Calculated properties

compound & symmetry & functional & result \\
\hline
Ta₂BeB₂(1 0 0) surface & P4/mbm & DFT (r2SCAN) & surface energy 2.66 J/m² \\
1T-TaS₂ & P3̄m1 & DFT (r2SCAN) & spin polarisation of the current, negative for the minority spin 0.00 %; lowest plasma frequency of any direction 2.07 eV; highest plasma frequency of any direction 5.70 eV; resistivity times mean free path 13.4 10⁻¹⁶ Ω m²; resistivity times mean free path, along the best axis 9.6 10⁻¹⁶ Ω m²; resistivity times mean free path, along the worst axis 59.0 10⁻¹⁶ Ω m² \\
KY2BiAl2Ti2O12 & P1 & MS2 & volume 11.0 Å³ per atom \\
AlVWO6 & Cmmm & r²SCAN+U & largest atomic moment 1.48 μB; magnetisation 0.00 T; lead of parallel spins over the best other order -21 meV per magnetic atom \\
Gd₃O₃N & I4₁32 & hybrid DFT (HSE06) & calculated least direct gap 3.05 eV \\
PtGa₂V₂Te₇ & R3m & r²SCAN+D4 & largest atomic moment 2.43 μB; magnetisation 0.00 T; lead of parallel spins over the best other order -101 meV per magnetic atom \\
AgHgZnInSeS₃ & P1 & HSEsol & calculated band gap 1.23 eV \\
Ra2PbTiO6 & P4mm & DFT (r2SCAN) & bulk modulus 120 GPa \\